With hybrid DFT (HSE06), we obtain for an interstitial Ta atom in luzonite-type AlGa3As4 (ordered alloy) a shortest Ta–Ga separation, defect charge +2 of 2.67 Å, a shortest Ta–Ga separation, defect charge +1 of 2.60 Å and a shortest Ta–Ga separation, defect charge 0 of 2.59 Å.